Simulation summary

compound, system, method, remark, Bader charge on the reacting As atom in the transition state [e], Bader charge on the reacting Cl atom in the transition state [e], Bader charge on the reacting O atom in the transition state [e], Bader charge on the reacting H atom in the transition state [e]
"SiO2(101) (α-cristobalite, 4.9 single silanols/nm²)", "reaction O-AsCl2* + H2O → O-AsCl(OH)* + HCl (co-reactant's ligand exchange; following O-H* + AsCl3 → O-AsCl2* + HCl; the grafted As is bonded to one O of the surface), in-plane supercell area of 1.63 nm²", r²SCAN+rVV10, charges from the smooth valence density, 1.71, -0.71, -1.26, 0.66